{"compound": "α-alumina", "space_group": "R-3c", "system": "interstitial H complexed with a Si dopant on an Al site, M_tot = 1 μ_B at q = +1, M_tot = 0 μ_B at q = 0, metastable state at q = 0", "method": "HSE06", "remark": "one charge is never the lowest (negative U)", "mass-weighted structural difference ΔQ = (Σ m_i ΔR_i²)^½ between charge states +1 and 0 [amu^½ Å]": 2.53, "maximum ionic displacement between the +1 and 0 charge states [angstrom]": 0.28}
{"compound": "H interstitial in an amorphous In-Sb mixed oxide (In:Sb = 5:1 by moles of metal)", "method": "DD-PBE0", "remark": "a learned potential made the glass; leaves out levels buried in the valence band", "σ_sites of the occupied KS H level, charge -1 [eV]": 0.18}
{"compound": "a-SiO2 with 4.1 OH/nm²", "system": "etch step (*O)3SiF + HF(g) → (*O)2SiF2 + *OH (HF breaking the Si-O back bond), site with one Si atom initially bonded to one F (1.58 Å) and three O (1.60, 1.61, 1.63 Å), 1.45 nm² surface cell", "method": "transition-state theory on rev-vdW-DF2//r²SCAN+rVV10", "remark": "r2SCAN+rVV10 missed its lab check on barriers; one patch of a glass that a learned potential made; one site of one small amorphous model; the reference surface relaxed to a lower form; the surface is metastable, as it has a lower form", "lg(k/s⁻¹) at 25 °C, reactant already adsorbed": -8.4, "lg(k/s⁻¹) at 250 °C, reactant already adsorbed": 0.6, "lg(k/s⁻¹) at 600 °C, reactant already adsorbed": 5.5}
{"compound": "amorphous oxide of Ga and Zn in the atomic ratio 5:1", "system": "Ga atom (bonded to 5 O; 3.94 Å from the defect) at interstitial H (charge +1; as a hydroxyl; nearest metals Ga at 2.3 Å, Zn at 2.3 Å, Ga at 2.7 Å, Ga at 3.0 Å and Ga at 3.6 Å)", "method": "LAK on r²SCAN geometries", "remark": "such values missed their lab check; a learned potential made the glass", "quadrupole interaction constant C_Q of the ⁷¹Ga nucleus [MHz]": -17.3}
{"compound": "bare Ni(111)", "system": "ordered monolayer of the thiol C11H22S (R-SH → RS* + ½ H2, R = undec-10-enyl), 4.81 molecules per nm², 1 per cell", "method": "optB88-vdW on rev-vdW-DF2 geometries", "remark": "not checked against measurements; noisy by about 0.05 eV", "work function Φ of the uncoated substrate [eV]": 5.39}
{"compound": "a shorted capacitor of polar (Pca21) Hf0.5Zr0.5O2 (001) between Mo(110) electrodes", "system": "8 cation planes thick, ordered alloy, bcc Mo strained to fit the film, abrupt single-domain model, polarization counted from cubic fluorite, with Mo in place of all the outermost cations and 1 O added for each outermost cation at its top interface", "method": "RPBE on r²SCAN+rVV10 geometries", "remark": "not checked against measurements; sensitive to spin", "change in mean electron barrier of both interfaces on polarization reversal (P_up − P_down) [eV]": -0.05}
{"compound": "amorphous oxide of Ga and Zn in the atomic ratio 1:1", "system": "Ga atom (bonded to 4 O; 3.31 Å from the defect) at an O vacancy (charge 0; the missing O was bonded to 2 Ga and 1 Zn; nearest metals Ga at 1.4 Å, Zn at 1.9 Å, Ga at 2.0 Å, Ga at 3.3 Å and Ga at 3.4 Å)", "method": "HSE06 on r²SCAN geometries", "remark": "such values missed their lab check; a learned potential made the glass", "quadrupole interaction constant C_Q of the ⁷¹Ga nucleus [MHz]": 19.8}
{"compound": "hafnium silicate", "space_group": "I4_1/amd", "system": "Ti dopant on a Hf site complexed with a B dopant on a Si site, charge 0, spin 1/2, about Cs symmetry, nucleus: Si with 4 O at 1.61 to 1.63 Å, 3.87 Å from the atom with the most spin", "method": "PBEsol on HSE06 geometries", "remark": "a lower, rearranged state exists; the isotropic part lacks core polarization", "²⁹Si isotropic hf coupling (A_xx + A_yy + A_zz)/3 [MHz]": 1.40, "²⁹Si anisotropic HFCC A_aniso (A∥ = A_iso + 2A_aniso) [MHz]": -0.21}
{"compound": "baddeleyite-type hafnium oxide", "system": "interstitial Li complexed with a Sc dopant on a Hf site, charge +1, spin 1/2, about C1 symmetry, nucleus: O with 3 Hf at 2.03 to 2.18 Å, 2.79 Å from the atom with the most spin", "method": "PBEsol on HSE06 geometries", "isotropic hyperfine interaction with the oxygen-17 nucleus [MHz]": -4.57, "anisotropic ¹⁷O hyperfine coupling constant b (A∥ = a + 2b) [MHz]": -9.18, "net spin within the atom's Voronoi cell [electrons]": 0.058}
{"compound": "tantalum", "space_group": "Im-3m", "system": "Ta-site Y impurity at the screw dislocation (b = 1/2⟨111⟩), b = 1/2⟨111⟩, line direction ⟨111⟩, defect spacing of 8.5 Å along the line", "method": "RPBE on PBEsol geometries", "remark": "the same calculation in r2SCAN missed its lab check", "defect–dislocation interaction energy, with attraction counted as positive [eV]": 0.36}
{"compound": "m-zirconia", "system": "Hf dopant on a Zr site complexed with an Al dopant on a Zr site, charge 0, spin 1/2, about C1 symmetry, nucleus: Al with 6 O at 1.85 to 2.11 Å, part of the defect, 2.11 Å from the atom with the most spin", "method": "HSE06", "remark": "a lower, rearranged state exists; the isotropic part lacks core polarization", "²⁷Al principal hyperfine constant A_ii (smallest in magnitude) [MHz]": -13.2, "principal ²⁷Al hyperfine coupling of second-largest magnitude [MHz]": -15.7, "aluminum-27 A-tensor principal value with the largest magnitude [MHz]": -15.8}
{"compound": "SiCl3CH3* dissociation to SiCl2CH3* and Cl* on NiSi(010) with mixed Ni/Si termination (indexed with b < a < c)", "method": "r²SCAN+rVV10//rev-vdW-DF2", "remark": "the same calculation in rev-vdW-DF2 missed its lab check", "intrinsic activation energy of the surface step, from the adsorbed reactant [eV]": 0.78, "transition-state energy relative to the gas-phase reactant [eV]": 0.29}